{"formula": "6-atom Zn cluster supported on α-cristobalite SiO2(101) with a single-silanol density of 4.9 nm⁻²", "case": "unreacted with the surface", "xc": "DFT (PBEsol)", "remark": "the same calculation in r2SCAN+rVV10 missed its lab check; the flat form isn't level", "energy of the heaped or upright form less the flat-lying form [eV]": -0.29}
{"formula": "(0001)-oriented wurtzite Al0.67Sc0.33N between shorted (110)-oriented molybdenum electrodes", "case": "8 cation planes thick, ordered alloy with zigzag chains of the rarer cation, bcc Mo strained to fit the film, single domain, with 1/3 F added for each outermost cation at its top interface, polarized toward the top interface", "xc": "r2SCAN+rVV10", "remark": "not checked against measurements", "out-of-plane polarization in the film's middle as a share of the bulk's [%]": 102}